Within the study of a defect (r²SCAN, against HSE06's band edges), the point defect Auᵢ in BaBeO₂ (space group Cmce, no. 64) is found to have a formation energy of the defect with the Fermi level at mid-gap, under growth conditions that favour it of 5.63 eV and an E_f(Au_i) at EF = E_VBM + Eg/2 with μ_Au at its elemental value of 5.63 eV.
Within r2SCAN, GdBiV₆O₁₈ (space group P1, no. 1) is found to have a bulk modulus B of 37 GPa.
the Al₅As₃Se₃(010) surface (space group Pmc2₁, no. 26) was studied in r²SCAN+rVV10, where its ionization potential (IP) equals 6.06 eV.
Within r2SCAN, Ni₂₇Bi₁₅S₁₆ (space group Pm, no. 6) is found to have a heat of formation of -0.27 eV/atom.
Within HSE06, Sr3TeO6 (space group P21/c) is found to have a heat of formation of -2.37 eV/atom.
Sc4TcPt11 (space group I4/mmm) was studied in r2SCAN, where its density ρ equals 15.94 g/cm3, its ΔE vs. competing phases equals 61 meV/atom, its cohesive energy equals 6.32 eV/atom and its Fermi-level density of states equals 0.48 per eV per atom.
Hf₂ZrC₂F₂ (space group R-3m, no. 166) was studied in r2SCAN, where its V/N equals 13.1 Å³ per atom.
Within r²SCAN+rVV10, TaSbO₄F₂ (space group Pnma, no. 62) is found to have a V/N of 14.5 Å³ per atom.
Within r2SCAN, Ca₃Al₂Te₂O₁₂ (space group I4₁/acd, no. 142) is found to have a V/N of 12.7 Å³ per atom.
Sr₃Bi₄O₉ (space group P2₁/m, no. 11) was studied in r²SCAN+rVV10, where its calculated band gap equals 2.73 eV.
Within RPBE, Y₁₅Ga₃TeS₁₁ (space group P1, no. 1) (remark: −0.36 eV and −0.55 eV on other faces) is found to have a N adsorption energy (RPBE) of -0.24 eV.
TaCu4 (space group I4/m) was studied in r2SCAN, where its net magnetic moment μ equals 0.00 μ_B/atom.